Ca2AgAuSb2 in No. 6 / r²SCAN+rVV10 / nearest-neighbour bond length d(Au–Sb): 2.90 angstrom / nearest-neighbour bond length d(Ca–Au): 2.90 angstrom / nearest-neighbour bond length d(Ag–Sb): 2.91 angstrom / nearest-neighbour bond length d(Ca–Ag): 2.92 angstrom
NaMgMn2O4 in No. 2 / r²SCAN+U / nearest-neighbour bond length d(Mn–O): 1.93 angstrom / nearest-neighbour bond length d(Mg–O): 2.09 angstrom / nearest-neighbour bond length d(Na–O): 2.29 angstrom
Ca2NiIrN2 in No. 47 / DFT-r2SCAN / nearest-neighbour bond length d(Ni–N): 1.76 angstrom / nearest-neighbour bond length d(Ir–N): 1.86 angstrom / nearest-neighbour bond length d(Ca–N): 2.54 angstrom
HoAl3 in No. 166 / DFT-r2SCAN / distance between nearest aluminum atoms: 2.71 angstrom / nearest-neighbour bond length d(Ho–Al): 3.00 angstrom